compound, symmetry, experimental value, theory, result
orthorhombic Li2(N3)Br, "Ibam, no. 72", -, PBE, volumetric mass density 2.10 g/cm^3; energy above the convex hull of competing phases 26 meV/atom; cohesive energy Ec 4.00 eV/atom
monoclinic HPO3, "P21, no. 4", HPO3 (phase not stated): density = 2.17 g/cm³, r2SCAN+D4, volumetric mass density 2.45 g/cm^3
cubic Rh2O3, "Ia-3, no. 206", Rh2O3 (phase not stated): density = 8.2 g/cm³, r2SCAN, volumetric mass density 7.73 g/cm^3; energy above the convex hull of competing phases 139 meV/atom; cohesive energy Ec 4.64 eV/atom
NaV2O5F, I212121, -, r2SCAN, volumetric mass density 3.00 g/cm^3; energy above the convex hull of competing phases 183 meV/atom; cohesive energy Ec 5.26 eV/atom
tetragonal SrPbF6, "P42/mcm, no. 132", -, r2SCAN, volumetric mass density 5.47 g/cm^3; energy above the convex hull of competing phases 7 meV/atom; cohesive energy Ec 4.17 eV/atom
orthorhombic Cu(OH)F, "P212121, no. 19", -, r2SCAN, volumetric mass density 4.80 g/cm^3; energy above the convex hull of competing phases 5 meV/atom; cohesive energy Ec 3.79 eV/atom
Hf5Ru11B4, P4/m, -, r2SCAN, volumetric mass density 12.48 g/cm^3; cohesive energy Ec 6.92 eV/atom; electronic density of states at the Fermi level N(EF) 0.42 per eV per atom
KPdZr2Te6, R-3, -, r2SCAN+rVV10, volumetric mass density 5.16 g/cm^3; cohesive energy Ec 4.06 eV/atom; electronic density of states at the Fermi level N(EF) 0.494 per eV per atom
RbI, Cmcm, "RbI (Fm-3m): cohesive energy = 2.7 eV per atom; RbI (cubic, Fm-3m): density = 3.55 g/cm³ (298 K)", PBE, volumetric mass density 3.61 g/cm^3; energy above the convex hull of competing phases 41 meV/atom; cohesive energy Ec 2.52 eV/atom
CsSb2F11, P21/c, -, r2SCAN+rVV10, volumetric mass density 4.35 g/cm^3; energy above the convex hull of competing phases -7 meV/atom; cohesive energy Ec 3.83 eV/atom
beta-In2Se3, -, In2Se3 (hexagonal): density = 5.8 g/cm³ (298 K); In2Se3 (phase not stated): cohesive energy = 3.05 eV per atom (heats of formation), PBE, volumetric mass density 5.48 g/cm^3; energy above the convex hull of competing phases 47 meV/atom; cohesive energy Ec 2.98 eV/atom
orthorhombic PrLuTe3, "Cmcm, no. 63", -, PBE, volumetric mass density 7.07 g/cm^3; energy above the convex hull of competing phases 10 meV/atom
cubic RbMnN2, "Fd-3m, no. 227", -, r2SCAN, volumetric mass density 4.44 g/cm^3; energy above the convex hull of competing phases 22 meV/atom; cohesive energy Ec 3.73 eV/atom; electronic density of states at the Fermi level N(EF) 0.43 per eV per atom
cubic K2LiFeH6, "Fm-3m, no. 225", -, r2SCAN, volumetric mass density 2.13 g/cm^3; cohesive energy Ec 2.39 eV/atom; electronic density of states at the Fermi level N(EF) 0.48 per eV per atom
trigonal Na3BS3, "P321, no. 150", -, PBE, volumetric mass density 1.91 g/cm^3; cohesive energy Ec 3.60 eV/atom
trigonal Mg2Pt2Sn, "P-3m1, no. 164", -, PBE, volumetric mass density 9.42 g/cm^3; cohesive energy Ec 4.10 eV/atom; electronic density of states at the Fermi level N(EF) 0.40 per eV per atom